First-principles data

When the (11-20) surface of KAl3SnP4 [P3m1] is calculated with r²SCAN+rVV10, the surface energy is 0.92 J/m².
We ran r²SCAN on the (10-14) surface of Y2CS [R-3m] and found that its surface energy is 0.90 J/m².
We ran r²SCAN on the (30-32) surface of Mg6GaGe2 [P-62m] and found that its surface energy is 0.81 J/m².
When the (10-11) surface of Ba2Sn3Ge3 [P-6m2] is calculated with r²SCAN, the surface energy is 0.39 J/m².
When the (100) surface of Ac2InGe2 [P4/mbm] is calculated with PBEsol, the surface energy is 0.90 J/m².
We ran r²SCAN+rVV10 on the (100) surface of digallium triselenide (Ga2Se3) [Cmc21] and found that its surface energy is 0.51 J/m².
We ran r²SCAN+rVV10 on the (001) surface of Sn5PoTe4 [I4/m] and found that its surface energy is 0.30 J/m².
We ran r²SCAN+rVV10 on the (310) surface of Ac4InTe3 [Pm-3m] and found that its surface energy is 0.81 J/m².
We ran r²SCAN on the (0001) surface of MgSi10C10 [P3m1] (remark: may be polar) and found that its surface energy is 1.84 J/m².
When the (100) surface of Cs2TiMo3O12 [P1] is calculated with r²SCAN, the surface energy is 0.13 J/m².
We ran r²SCAN+rVV10 on the (111) surface of NaSiAsS [Amm2] (remark: perhaps lowered by a distortion) and found that its surface energy is 0.16 J/m².
When the (001) surface of TaNb2Te [P4/nmm] is calculated with r²SCAN+rVV10, the surface energy is 0.26 J/m².